Calculated properties

r²SCAN run on a-InGaZnO₄ cooled at a rate of 270 × 10¹² K/s, O atom (bonded to 2 In and 1 Zn at 1.99 to 2.09 Å), non-defective cell, melt-quench realization 7 (remark: such values missed their lab check; a learned potential made the glass) finished: NQCC C_Q for ¹⁷O = 6.04 MHz, electric field gradient asymmetry parameter = 0.32